Calculated properties

Rb2Sn2O3 (space group R-3m) was studied in HSE06+D3, where its theoretical bandgap energy equals 1.55 eV.

Within r²SCAN, ScTa2C3 (space group Immm) is found to have a theoretical bandgap energy of 0.00 eV.

Ba2SrTeO6 (space group R-3) was studied in HSEsol, where its theoretical bandgap energy equals 5.55 eV.

Ba2GeSb2 (space group P21/c) was studied in G0W0 with spin-orbit coupling, where its theoretical bandgap energy equals 0.78 eV.

Sr2YO3 (space group Immm) was studied in r²SCAN, where its theoretical bandgap energy equals 0.00 eV.

KMgSb (space group P63/mmc) was studied in r²SCAN+rVV10, where its theoretical bandgap energy equals 1.60 eV.

HgCd2Te3 (space group Cc) was studied in G0W0 with spin-orbit coupling, where its theoretical bandgap energy equals 0.79 eV.

As measured, Cd4SiSe6 (Cc) has a band gap of 1.95 eV (monoclinic). Within DD-r²SCANH with spin-orbit coupling, Cd4SiSe6 (space group Cc) is found to have a theoretical bandgap energy of 2.12 eV.

In36OsTe18Se17 (space group P3m1) was studied in HSE, where its theoretical bandgap energy equals 0.00 eV.

1:2 ordered perovskite Ba3MgNb2O9 was studied in HSE, where its theoretical bandgap energy equals 4.27 eV.

Within HSE, LiBa3Zn4ScSi4TeO20 (space group C2) is found to have a theoretical bandgap energy of 5.23 eV.

NbAsO4 (space group Pnna) was studied in HSE, where its theoretical bandgap energy equals 3.71 eV.

Cd32Te32Cl (space group P-43m) (no spin) was studied in r²SCAN+rVV10, where its theoretical bandgap energy equals 0.00 eV.

MgCdSeS (space group Pca21) was studied in HSE, where its theoretical bandgap energy equals 2.79 eV.

Mg8GaIr7F48 (space group R-3) was studied in r²SCAN, where its theoretical bandgap energy equals 0.00 eV.

Within HSE06+D3, Ag2CdSiTe4 (space group I-4) is found to have a theoretical bandgap energy of 1.64 eV.

In experiments on Bi2Mo3O12 (P21/c), the band gap is 2.88 eV. alpha-Bi2Mo3O12 was studied in HSE, where its theoretical bandgap energy equals 3.99 eV.

Within HSE, Rb2NaInCl6 (space group Fm-3m) is found to have a theoretical bandgap energy of 4.64 eV.

Sr5P8 (space group C2/m) was studied in HSE, where its theoretical bandgap energy equals 1.83 eV.

Within r²SCAN, Sr16Al24PO48Se3 (space group F-43m) is found to have a theoretical bandgap energy of 0.00 eV.

LiBiSi2O6 (space group C2/c) was studied in HSE, where its theoretical bandgap energy equals 4.67 eV.

Li2FeBO4 (space group C2221) was studied in HSE, where its theoretical bandgap energy equals 4.27 eV.

Within HSE, Ba2Lu2O5 (space group Pbam) is found to have a theoretical bandgap energy of 4.38 eV.

AgMg2GaS4 (space group I-42m) was studied in G0W0 with spin-orbit coupling, where its theoretical bandgap energy equals 3.70 eV.